Simulation summary

- Zn-V co-doped h-BN-like AlN (4.17% Zn, 2.08% V of cation sites), constrained to be planar, unstressed, disorder represented by a single Al45Zn2VN48 quasirandom cell: PBEsol (remark: not checked against measurements) total energy difference with respect to the wurtzite phase 176.6 meV per formula unit